First-principles data

## TaPtZn in P-62m
DFT-r2SCAN results
states at Fermi level with spin-orbit coupling: 0.42 per eV per atom
cohesive energy with spin-orbit coupling: 5.23 eV/atom

## Y2TaRu5Si2 in P4/mbm
DFT-r2SCAN results
states at the Fermi level: 0.30 per eV per atom

## Sr2MgPd4Al3 in P-4m2
DFT-r2SCAN results
elastic constant (C11): 117 GPa
elastic constant (C12): 50.0 GPa
elastic constant (C13): 67.8 GPa
elastic constant (C33): 103 GPa
elastic constant (C44): 29.1 GPa
elastic constant (C66): 16.8 GPa

## Zr4Rh2N in Fd-3m
DFT-r2SCAN results
electrons per atom (filled shells, Zr 4d): 2.8
band centre from the Fermi level (filled shells, Zr 4d): -2.48 eV
electrons per atom (filled shells, Rh 4d): 8.3
band centre from the Fermi level (filled shells, Rh 4d): -2.93 eV
electrons per atom (filled shells, N 2p): 4.1
band centre from the Fermi level (filled shells, N 2p): -4.69 eV

## Cs2Li2B2P4O15 in P-1
DFT-r2SCAN results
electron density of states mass: 0.53 m_e
effective density of conduction states at 300 K: 9.7e+18 per cm³
distance to the next conduction band: 0.65 eV
hole mass: 32 m_e
hole density of states mass: 11 m_e
effective density of valence states at 300 K: 9.8e+20 per cm³

## LaZnSbO in P4/nmm
DFT-HSE06 results
theoretical least direct gap: 0.58 eV
theoretical band gap with spin-orbit coupling: 0.34 eV
theoretical least direct gap with spin-orbit coupling: 0.34 eV

## TaPd7Pt4 in P-1
DFT-r2SCAN results
plasma frequency: 3.77 eV
rms Fermi velocity: 2.92 ×10⁵ m/s
resistivity times mean free path: 11.9 ×10⁻¹⁶ Ω m²
lowest plasma frequency: 3.16 eV
highest plasma frequency: 4.51 eV
resistivity times mean free path along best axis: 9.17 ×10⁻¹⁶ Ω m²

## K2Pd3ThS6 in Fmmm
r²SCAN+rVV10 results
mean Bader charge (K): 0.86 e
mean Bader charge (Pd): 0.26 e
mean Bader charge (Th): 2.29 e
mean Bader charge (S): -0.80 e

## MnVAsO6 in P-31c
r²SCAN+U results
effective density of valence states at 300 K: 5.5e+19 per cm³
distance to the next valence band of its spin: 0.31 eV
distance to the valence top of the other spin: 1.46 eV

## (O2)Zn2F5 in Cmmm
DFT-r2SCAN results
plasma frequency: 1.11 eV
rms Fermi velocity: 1.15 ×10⁵ m/s
resistivity times mean free path: 56.7 ×10⁻¹⁶ Ω m²
lowest plasma frequency: 0.37 eV
highest plasma frequency: 1.66 eV
resistivity times mean free path along best axis: 34.9 ×10⁻¹⁶ Ω m²

## Cu3VSe2S2 in Cmm2
r²SCAN with spin–orbit coupling results
valence spin splitting: 0.00 meV
valence spin splitting coefficient α: 0.11 eV Å
conduction spin splitting: 0.00 meV

## AuCr4S8 in F-43m
r²SCAN with spin–orbit coupling results
spin magnetisation: 0.46 T

## NaSrAs in Pnma
r²SCAN+rVV10 results
electron density of states mass: 0.18 m_e
effective density of conduction states at 300 K: 1.8e+18 per cm³
distance to the next conduction band: 0.16 eV
hole mass: 0.74 m_e
hole density of states mass: 1.1 m_e
effective density of valence states at 300 K: 2.9e+19 per cm³

## MgMn5FeO12 in P1
r²SCAN+U+rVV10 results
magnetic moment: 0.58 μB/atom

## KPdScCl6 in P312
DFT-HSE06 results
theoretical band gap: 2.69 eV

## Mg4Zn2Ga5 in P2/m
DFT-r2SCAN results
width of hyperbolic range: 0.00 eV
mean interband ε2 from 800 to 2500 nm: 68

## Li3CuNb4O12 in P1
DFT-r2SCAN results
volume: 10.7 Å³/atom

## YScAg4 in C2/m
DFT-r2SCAN results
remark: metallic, and in good metals electrons carry most of the heat
bulk over shear modulus: 2.50
longitudinal sound speed: 4.17 km/s
transverse sound speed: 2.13 km/s
mean sound speed: 2.39 km/s
Debye temperature: 262 K
minimum lattice thermal conductivity: 0.64 W/(m K)

## YZrAs in I4/mmm
DFT-r2SCAN results
unscreened plasma energy of free electrons: 3.59 eV
least unscreened plasma energy over polarisations: 2.33 eV
lowest plasmon: 16.76 eV
sunlight absorbed by an opaque piece: 47 %
daylight through a 10 nm film: 34 %
width of hyperbolic range: 0.00 eV

## SrRhGa11 in C2/m
DFT-r2SCAN results
colour CIELAB (L*): 88
colour CIELAB (a*): 1
colour CIELAB (b*): 0.00
colour CIELAB (C*): 1

## Cs2AgNbS4 in Fddd
r²SCAN+rVV10 results
shear modulus: 7.8 GPa
Young's modulus: 20.5 GPa
Poisson ratio: 0.32
density: 3.89 g/cm³
hydrostatic bulk modulus: 17.9 GPa
universal anisotropy index: 3.3

## FePtO4 in Cmmm
r²SCAN+U results
interband ε2 (3 eV): 5.8
interband ε2 (5 eV): 5.9

## SrCrAsO6 in P312
r²SCAN+U results
hole mass (in the ab plane): 2.0 m_e
hole mass (along c): 2.8 m_e

## La2Co in C2/m
r²SCAN+rVV10 results
formation energy: 0.02 eV/atom